Computed values

## NbCoNiRu [Pmmm, No. 47]
DFT-r2SCAN results
elastic tensor component C44: 146 GPa
elastic tensor component C55: 164 GPa
elastic tensor component C66: 144 GPa